Simulation summary

compound; space group; case; functional; remark; result
YAgCuSi2; I-4m2; -; PET-OMAD-S (machine-learned potential); -; volume 16.6 Å³/atom
LuScCu2O2Se2; P4mm, No. 99; -; PBEsol+U+D3(BJ)-ATM; -; volume 14.5 Å³/atom
rhombohedral potassium niobium oxide; R3m, No. 160; ε_[1-100] = +1%, uniaxial; PET-OMAD-S+D3(BJ) (machine-learned potential); doubtful: the cells may differ in a second way, such as a distortion that only some of them made, so their differences needn't come from the stated change; lowest optical phonon at the zone centre (negative if imaginary) 150.1 cm⁻¹
YSc4GaN6; P-3m1, No. 164; -; PET-OMAD-S (machine-learned potential); -; "shear modulus (Hill average) 115.1 GPa; Young's modulus (Hill average) 288.4 GPa; elastic constant C11 378.5 GPa; elastic constant C12 117.8 GPa; elastic constant C13 91.29 GPa; elastic constant C33 393.6 GPa"
TiAgAl2; P4/mmm, No. 123; -; DFT-HSE06; -; calculated band gap 0.00 eV
Ru3TiAl2; P-3m1, No. 164; -; DFT (LDA); -; energy of formation -0.71 eV/atom
Ga5P2As2Sb; R3m; -; DFT-r2SCAN; -; lowest optical phonon at the zone centre (negative if imaginary) 40.81 cm⁻¹
SrGe4Se2S3; Immm; -; DFT-r2SCAN; doubtful; mean electron mass 0.14 m_e
Ba2BiNbO6; C2/m, No. 12; -; r²SCAN+D3(BJ); -; volume 15.6 Å³/atom
Cu4Zn2Si2Se5S3; P1, No. 1; -; DFT-PBEsol; -; mean electron mass 0.14 m_e
AuZn; Pmma, No. 51; -; DFT (LDA); -; density of states within about 0.4 eV of the Fermi level 0.233 states/eV per atom
carbon dioxide (CO2); Pna2_1, No. 33; -; DFT-PBEsol; -; calculated smallest direct gap 7.905 eV